DFT results

Within r²SCAN+rVV10, the etch step CHF3(g) → CHF (on 1 N) + 2 F (each on 1 Si), with the surface's Si-N parted (CHF3 breaking its C-F bond) on clean β-Si3N4(0001) surface (1.50 nm² cell) (remark: the surface is metastable, as it has a lower form; so low a frequency is only rough) is found to have a transition-state imaginary frequency ν‡ (lower limit) of 62 cm⁻¹.
Within r²SCAN+rVV10, the etch step (*O)3SiF + CF2(g) → (*O)2SiF-CF2-*O (CF2 inserting into the Si-O back bond) on OH-functionalized amorphous SiO2 at 4.1 OH/nm² (at a site with one Si that starts bonded to F at 1.56, O at 1.61, O at 1.62 and O at 1.63 Å, whose 1.61 Å bond breaks, 1.45 nm² cell) (remark: one patch of a glass that a learned potential made; one site of one small amorphous model; the surface is metastable, as it has a lower form; so low a frequency is only rough) is found to have a transition-state imaginary frequency ν‡ (lower limit) of 55 cm⁻¹.
The reaction O-H* + SiH3(NiPr2) → O-SiH3* + HNiPr2 (first ligand exchange) on Si(100)-(2×1):OH,H (1 OH + 1 H per dimer, all OH on one side of the row) (1.18 nm² cell) was studied in r²SCAN+rVV10 (remark: so low a frequency is only rough), where its transition-state ν_imag (lower bound) equals 132 cm⁻¹.